First-principles data

rhombohedral Ba<sub>2</sub>CoB<sub>6</sub>O<sub>12</sub> in R-3 by r2SCAN+U => electrons per atom (filled shells, O 2p) 5.0, band centre from the valence band top (filled shells, O 2p) -3.94 eV